DFT results

[HSE06 on r2SCAN+rVV10 geometries] wurtzite Al0.75Sc0.25N containing 8.33 at.% gadolinium relative to total cations, no applied stress, one quasirandom Al32Sc12Gd4N48 supercell, single-domain homogeneous reversal by way of the h-BN-type structure (remark: 4f levels left out): computed bandgap energy (at the transition state) = 2.7 eV